(11-20) trigonal SnPbMgSe₃ surface [P3m1], 10.3 Å slab
functional: revTPSS
calculated minimum direct band gap: 0.797 eV

rhombohedral Na₃K₃AsP₂H₃ [R3]
functional: PET-MAD-S 1.6 (machine-learned potential)
atomic volume: 23.1 A^3/atom

monoclinic CdTlRbSe₂ [C2/m], Cl_{Se} (3-fold site), sublattice concentration 1/12
functional: HSE06
substitution energy: 0.36 eV

(1 1 0) tetragonal PdV surface [P4/mmm], 9.4 Å slab
functional: r²SCAN
vacuum work function: 4.38 eV

tetragonal ordered Sc₃In₀.₅Ga₀.₅ [P4/mmm], Sn_{Ga}, sublattice concentration 1/4
functional: PET-MAD-S 1.6 (machine-learned potential)
substitution energy: -0.45 eV

trigonal In₃Pd₂ [P-3m1], Cu_{In} (11-fold site), sublattice concentration 1/18
functional: PBEsol
remark: doubtful
substitution energy: 0.91 eV

trigonal Al₂GaPSb₂ [P3m1]
functional: CAM-B3LYP
calculated largest Eg near the Fermi energy: 3.408 eV
calculated electronic gap between occupied and empty levels: 3.408 eV

hexagonal CuCaSb [P6₃/mmc], Te_{Sb}, sublattice concentration 1/8
functional: PBEsol
density of states within about 0.4 eV of the Fermi energy: 0.338 states/eV per atom